First-principles data

r2SCAN gives RbHo3Al10C10 in P-3m1, #164 (remark: 4f moments left out) a net magnetic moment μ of 0.00 μB/atom.
r2SCAN predicts that Ti2ON2 in C2/c, #15 has a net magnetic moment μ of 0.00 μB/atom.
r2SCAN gives ε-Mg2(PO4)(OH) a net magnetic moment μ of 0.00 μB/atom.
r2SCAN gives stillwellite-type BaBAsO5 a net magnetic moment μ of 0.00 μB/atom.
r2SCAN gives La3Cu4Sn4 in Immm, #71 a net magnetic moment μ of 0.00 μB/atom.
LDA predicts that LaMg2 in Fd-3m, #227 has a net magnetic moment μ of 0.00 μB/atom.
r2SCAN gives CaLaNiCu3 in Cm, #8 a net magnetic moment μ of 0.00 μB/atom.
r2SCAN+rVV10 gives chalcopyrite MgSiP2 in I-42d a net magnetic moment μ of 0.00 μB/atom.
r2SCAN predicts that Na2SrGeO4 in P-421c, #114 has a net magnetic moment μ of 0.00 μB/atom.
r2SCAN predicts that Sm2O2Te in I4/mmm, #139 (remark: 4f moments left out) has a net magnetic moment μ of 0.00 μB/atom.
r2SCAN gives NaLaTe2 in R-3m, #166 a net magnetic moment μ of 0.00 μB/atom.
r2SCAN+rVV10 gives PbTe3 in I4/mcm, #140 a net magnetic moment μ of 0.00 μB/atom.
r2SCAN+rVV10 gives KBeP in P4/nmm, #129 a net magnetic moment μ of 0.00 μB/atom.
PBE gives rock-salt LuTe in Fm-3m, #225 a net magnetic moment μ of 0.00 μB/atom.
r2SCAN+rVV10 gives NiScThN3 in Imm2, #44 a net magnetic moment μ of 0.00 μB/atom.
r2SCAN predicts that Ca5Si2N6 in C2/m, #12 has a net magnetic moment μ of 0.00 μB/atom.
r2SCAN gives LaCuS2 in P21/c, #14 a net magnetic moment μ of 0.00 μB/atom.
r2SCAN gives ordered LaOBr0.5Cl0.5 in P4mm, #99 a net magnetic moment μ of 0.00 μB/atom.
r2SCAN predicts that Zr5Sn2Si in Cmcm, #63 has a net magnetic moment μ of 0.00 μB/atom.
r2SCAN+rVV10 gives La2Ni2As in Cmcm, #63 a net magnetic moment μ of 0.11 μB/atom.
r2SCAN+rVV10 gives CsZnScTe3 in Cmcm, #63 a net magnetic moment μ of 0.00 μB/atom.
r2SCAN+rVV10 predicts that Pb2OS in C2/m, #12 has a net magnetic moment μ of 0.00 μB/atom.
r2SCAN predicts that Li2LaIrH8 in P-3, #147 has a net magnetic moment μ of 0.00 μB/atom.
r2SCAN gives Sr2MnFeO6 in Fm-3m, #225 a net magnetic moment μ of 0.70 μB/atom.